Computed values

According to HISS, In_Hf–V_O in monoclinic HfO2 (on O bonded to 3 Hf at 2.08 Å on average, magnetization 1 μB per cell at charge +2 and 0 μB per cell at charge +1) (remark: from an extrapolated curve; such values missed their lab check) has a lattice relaxation energy in charge state +2, starting from the relaxed structure of charge state +1 of 1.38 eV and a S_HR in charge state +2, from the geometry of charge state +1 of 43.
According to r2SCAN meta-GGA, the Ge_Si defect in beta-Si3N4 (total magnetization (μB): 0 for q = 0, 1 for q = -1) (remark: one charge is never the lowest (negative U); from an extrapolated curve; such values missed their lab check) has a lattice relaxation energy in charge state -1, starting from the relaxed structure of charge state 0 of 1.18 eV and a S_HR in charge state -1, from the geometry of charge state 0 of 26.
According to r2SCAN meta-GGA, Mn on Ga's site in InGaZnO4 (space group P2/m) (with its cations ordered, net spin 3 μB at charge +1 and 4 μB at charge 0) (remark: from an extrapolated curve; such values missed their lab check) has a lattice relaxation energy in charge state +1, starting from the relaxed structure of charge state 0 of 0.99 eV and a S_HR in charge state +1, from the geometry of charge state 0 of 28.
According to HISS, F on O's site in α-quartz SiO2 (space group P3221) (net spin 1 μB at charge 0 and 0 μB at charge -1, in a metastable form at charge 0) (remark: one charge is never the lowest (negative U); it has rearranged away from the named sites; such values missed their lab check) has a lattice relaxation energy in charge state 0, starting from the relaxed structure of charge state -1 of 3.04 eV and a lattice relaxation energy in charge state -1, starting from the relaxed structure of charge state 0 of 3.25 eV.
According to HSE06 hybrid DFT, Pt_Si–Sn_Si in diamond cubic Si (space group No. 227) (total magnetization (μB): 1 for q = +1, 0 for q = 0) (remark: the spin is unsure; such values missed their lab check) has a lattice relaxation energy in charge state +1, starting from the relaxed structure of charge state 0 of 0.14 eV, a S_HR in charge state +1, from the geometry of charge state 0 of 9.6, an effective phonon energy ħΩ in charge state +1, along the +1/0 configuration coordinate of 15 meV, a lattice relaxation energy in charge state 0, starting from the relaxed structure of charge state +1 of 0.16 eV, a S_HR in charge state 0, from the geometry of charge state +1 of 10 and an effective phonon energy ħΩ in charge state 0, along the +1/0 configuration coordinate of 16 meV.